Computed values

B20 PtAl (P213), (001) surface, 4.9 Å film / DFT-PBEsol / vacuum work function: 4.8 eV
Cl1 Cs2 P1 Ti1(11-20) slab (P-6m2, hexagonal), 8.5 Å film / DFT-r2SCAN (remark: doubtful) / vacuum work function: 1.6 eV
rocksalt YSb(001) slab, 15.3 Å film / r²SCAN+rVV10 / vacuum work function: 4.2 eV
TiAl2, (001) film, about 12 Å thick, with Ge for the outermost Al / PW91 / vacuum work function: 3.9 eV
WC-type MoN(11-20) slab (P-6m2, hexagonal), 10.0 Å film / DFT-r2SCAN / vacuum work function: 4.3 eV [expt.: MoN (phase not stated): work function = 5.33 eV (capacitor top electrode material)]
Ni1 Si2(111) slab (Fm-3m, cubic), 6.3 Å film / DFT-PBE / vacuum work function: 4.6 eV [expt.: Ni1 Si2 (Fm-3m): work function = 5.03 eV]
Pb2 S1 Te1(11-20) slab (R-3m, rhombohedral), 6.5 Å film / DFT-PBEsol / vacuum work function: 4.4 eV
Pt, slab model of the (001) surface, about 10 Å thick / DFT-PBEsol / vacuum work function: 5.8 eV
Sb2SeTe2, N substituting for Se (6-fold site) in a sheet, 1 in 4 / PBE+D3(BJ) (remark: doubtful) / vacuum work function: 4.9 eV
Mo2 W1, slab model of the (010) surface, about 9 Å thick ({110} on the underlying cubic axes) / DFT-r2SCAN / vacuum work function: 4.7 eV
Co1 Se1(10-10) slab (P63/mmc, hexagonal), 12.3 Å film / DFT-PBEsol / vacuum work function: 4.9 eV
AuAlGa (F-43m), (110) surface, 10.6 Å film / r²SCAN+D3(BJ) / vacuum work function: 4.6 eV
F2 Fe1(001) slab (P42/mnm, tetragonal), 7.1 Å film / DFT-PBEsol (remark: not the ground state) / vacuum work function: 4.2 eV
In2 S4 Zn1, Se_S (next to 3 Zn) in a sheet, 1 in 16 / DFT-PBEsol (remark: doubtful) / vacuum work function: 6.6 eV
Al5 Cu3 Ni2(110) slab (P4/mmm, tetragonal), 8.3 Å film / DFT-PBE / vacuum work function: 4.6 eV
tetragonal WSi2(110) slab (I4/mmm, tetragonal), 6.8 Å film / DFT-PBE / vacuum work function: 4.5 eV [expt.: WSi2 (I4/mmm): work function = 4.7 eV (300 K)]
Mo1 Ni1 Si1(110) slab (F-43m, cubic), 5.9 Å film / DFT-PBE / vacuum work function: 4.4 eV
Mo1 S4 Ta1 (Pmmn, orthorhombic), ultrathin sheet, 2 layers / PBE+D3(BJ) / vacuum work function: 5.9 eV
rutile VO2(001) slab, 5.7 Å film / DFT-PBE / vacuum work function: 4.9 eV [expt.: VO2 (P21/c): work function = 4.81 eV]
CoPt3Ni2 (P4/mmm), (110) surface, 5.7 Å film / DFT (LDA) / vacuum work function: 5.5 eV
C54 TiSi2(001) slab (Fddd, orthorhombic), 6.4 Å film / DFT (LDA) / vacuum work function: 4.0 eV [expt.: TiSi2 (Fddd): work function = 4 eV (approximate mid-value of reported values)]
C40 NbSi2 (P6422), (0001) surface, 11.0 Å film / DFT-PBEsol / vacuum work function: 4.1 eV [expt.: NbSi2 (P6222): work function = 4.18 eV (298 K)]
half-Heusler MnNiAs(110) slab, 10.0 Å film / DFT-r2SCAN / vacuum work function: 4.5 eV
hexagonal diamond Sn (P63/mmc), (10-10) surface, 11.9 Å film, hydrogen-capped / DFT-PBE / vacuum work function: 4.5 eV
silver subfluoride (Ag2F) (P-3m1), (11-20) surface, 6.1 Å film / r²SCAN+SOC / vacuum work function: 4.7 eV
rammelsbergite (NiAs2), (100) surface, 11.7 Å film / DFT-PBE / vacuum work function: 4.7 eV
Ni1 Si1, slab model of the (001) surface, about 8 Å thick / DFT-PBEsol / vacuum work function: 4.6 eV
In2 Mg3 Zn1(010) slab (P-62m, hexagonal), 5.0 Å film / DFT-PBE / vacuum work function: 3.9 eV
Cr1 N2 Nb2 W1(110) slab (P4mm, tetragonal), 8.7 Å film / DFT-PBE (remark: doubtful) / vacuum work function: 3.8 eV
As1 I1 Mo1 (R3m, rhombohedral), ultrathin sheet, 3 layers / DFT (LDA) (remark: doubtful) / vacuum work function: 5.4 eV
Ni1 Pd1 Si2(100) slab (Pmn21, orthorhombic), 5.1 Å film / DFT-PBE / vacuum work function: 4.4 eV
Fe1 Sn2(101) slab (I4/mcm, tetragonal), 4.1 Å film / DFT-r2SCAN (remark: not the ground state) / vacuum work function: 4.3 eV